Computed values

When the tetragonal (P42/nmc) phase of Hf<sub>0.5</sub>Zr<sub>0.5</sub>O<sub>2</sub> with cation-site Ga on 3.12% of cation sites and anion-site F on 1.56% of anion sites (zero stress, one Zr<sub>16</sub>Hf<sub>15</sub>GaO<sub>63</sub>F special quasirandom structure (SQS)) is calculated with r2SCAN meta-GGA (remark: not checked against measurements; the tetragonal cell has distorted in this method), the shortest edge of the pseudocubic cell is 5.079 Å, the middle edge of the pseudocubic cell is 5.096 Å and the longest edge of the pseudocubic cell is 5.239 Å.

When the reaction of Rh(CH<sub>2</sub>CHCH<sub>2</sub>)(CO)<sub>2</sub> with HCl to form RhCl(CO)<sub>2</sub> and CH<sub>3</sub>CHCH<sub>2</sub> in the gas phase is calculated with ωB97M-V//ωB97X-D3(BJ) (remark: this method missed its lab check on activation energies; a lower saddle may exist), the activation enthalpy at 298 K (from separated reactants, singlet path) is 70.2 kJ/mol.

We ran RPBE//rev-vdW-DF2 on MoOBr<sub>3</sub> adsorbed on the Mo (321) facet (remark: the same calculation in rev-vdW-DF2 missed its lab check on binding energies; some starts fell apart, so it may be short-lived) and found that its harmonic free energy of adsorption at 10 Pa (200 °C) is -3.17 eV, its harmonic free energy of adsorption at 10 Pa (300 °C) is -2.87 eV and its harmonic free energy of adsorption at 10 Pa (400 °C) is -2.56 eV.

We ran r2SCAN meta-GGA on interstitial H in a non-crystalline In-Ga-Zn mixed oxide (In:Ga:Zn = 4:1:1 by moles of metal) (charge +1 (hydroxyl), O–In bond lengths 2.22, 2.28 and 2.30 Å, H to next O 1.66 Å) (remark: a learned potential made the glass; this method's wavenumbers just missed their lab check) and found that its harmonic O-H stretch wavenumber is 2898 cm-1, its O-H bond length is 1.007 Å and its Bader charge of H is 0.63 e.

When the reaction [C4H7O]H* + RuO4 → [C4H7O]ORuO2(OH)* at a full inhibitor layer of butanal (bound by butanal → C4H8O*; 0.9 per nm²) on amorphous Si3N4 with 4.3 NH2 and 4.3 NH per nm² (1.16 nm² cell) is calculated with HSE06-D3(BJ)//r2SCAN+rVV10 (remark: not checked against measurements; its edge-sharing tetrahedra may be unusually reactive; its electronic state is in doubt; one patch of a glass that a learned potential made; the slab has a lower form), the transition-state energy (relative to the separated reactants) is -0.06 eV and the activation barrier (from the adsorbed state) is 0.67 eV.

We ran HSE06-D3(BJ)//r2SCAN+rVV10 on the etch step HBr(g) → Br (on 1 Hf) + H (on 1 O) (HBr splitting its H-Br bond, starting over Hf and O) on aminated m-HfO<sub>2</sub>(001) with 3.8 bridging NH<sub>2</sub> and 3.8 bridging OH per nm² (1.06 nm² slab cell) (remark: not checked against measurements; the surface is metastable, as it has a lower form) and found that its reaction energy (from the separated reactants to the product) is -1.64 eV.

When the gas-phase dissociation Ta(NMe2) → Ta + NMe2 is calculated with PBE0-D3(BJ)//ωB97X-D3(BJ) (remark: not checked against measurements; an atom's spin-orbit lowering may be too small), the bond dissociation energy at 0 K is 3.57 eV.

When the H-vacancy pair (H<sub>i</sub>–V<sub>Ga</sub>) in InGaZnO<sub>4</sub> (P2/m, No. 10) (cation-ordered structure, total magnetic moment 1 μB for q = -1 and 0 μB for q = -2) is calculated with DD-r2SCAN (remark: one charge is never the lowest (negative U); such values missed their lab check), the vertical emission energy if radiative (electron capture at charge -1) is 0.82 eV, the vertical photoionization energy (electron release from charge -2) is 3.17 eV, the vertical emission energy if radiative (hole capture at charge -2) is 0.91 eV and the vertical photoionization energy (hole release from charge -1) is 3.26 eV.

When one NO molecule in amorphous SiOCN with 11% H (modelled as Si40O40N18C10H14) (at one cell's bottleneck, in a ring of 8 Si, 1 C, 2 N and 5 O atoms, centred 2.2 Å from the nearest atom of the undisturbed glass, closest contact O to H 2.24 Å, at the transition state) is calculated with r2SCAN+rVV10 (remark: the glass is a bond-switching model; the search can miss sites where the gas takes an electron or reacts; the top is approximate, as no saddle converged), the Bader charge of the molecule is -0.04 e, the share of the free molecule's spin that stays on it is 0.96, the bond length in the molecule is 1.168 Å, the largest displacement of an atom of the glass is 0.15 Å and the strain energy of the glass is 0.06 eV.

We ran scalar-relativistic LDA on the isolated neutral Fe–Mo diatomic system (lowest state found, impact parameter b = 0, vs. E<sub>cm</sub>) (remark: not checked against measurements) and found that its distance of closest approach (at 1 eV) is 1.466 Å, its distance of closest approach (at 3 eV) is 1.425 Å, its distance of closest approach (at 10 eV) is 1.330 Å, its distance of closest approach (at 30 eV) is 1.189 Å, its distance of closest approach (at 100 eV) is 0.987 Å and its distance of closest approach (at 300 eV) is 0.792 Å.

When the etch step (*O)2Si(OH)2 + H2O(g) → (*O)Si(OH)3 + *OH (H2O breaking the Si-O back bond; once the site has reacted with 1 H2O) on amorphous SiO2 with 4.1 OH per nm² (at the Si that starts bonded to O at 1.62, O at 1.63, O at 1.63 and O at 1.64 Å, whose 1.63 Å bond breaks, 1.45 nm² cell) is calculated with HSE06-D3(BJ)//r2SCAN+rVV10 (remark: not checked against measurements; one patch of a glass that a learned potential made; one site of one small amorphous model; the surface is metastable, as it has a lower form), the adsorption energy before reaction (negative if bound) is -0.73 eV, the reaction energy (from the separated reactants to the product) is -0.45 eV and the reaction energy (from the separated reactants to the product, at the best site found) is -0.59 eV.

We ran LAK + defect scattering theory on F on Si's site in TiSi2 (Fddd) (with a the shortest axis and c the longest) (remark: not checked against measurements) and found that its residual resistivity in the dilute limit (averaged over directions) is 27.0 μΩ cm per at.%.